Simulation summary

polar orthorhombic HfO2 in Pca2_1, strontium-for-hafnium substitution complexed with a strontium-for-hafnium substitution, charge 0, spin 1, about C1 symmetry, nucleus: O with 1 O at 2.07 Å and 4 Hf at 2.16 to 2.27 Å, 2.07 Å from the atom with the most spin / r2SCAN on HSE06 geometries (remark: the electron may be partly the host's own; in a test radical the isotropic part was over 25% off the all-electron value) / isotropic ¹⁷O hyperfine constant A_iso -45.5 MHz / anisotropic ¹⁷O hyperfine coupling constant b (A∥ = a + 2b) -27.9 MHz
m-ZrO2, germanium-for-zirconium substitution complexed with a chlorine-for-oxygen substitution, charge 0, spin 1/2, on the O site with 3 Zr at a mean 2.09 Å, about C1 symmetry, nucleus: O with 1 Ge at 1.82 Å and 2 Zr at 2.06 to 2.17 Å, 1.82 Å from the atom with the most spin / PBEsol on HSE06 geometries (remark: this charge is never the stable one) / isotropic ¹⁷O hyperfine constant A_iso -30.5 MHz / anisotropic ¹⁷O hyperfine coupling constant b (A∥ = a + 2b) -8.21 MHz / quadrupolar coupling constant χ of oxygen-17 -3.76 MHz / site spin magnetisation (Voronoi-cell integration) 0.051 electrons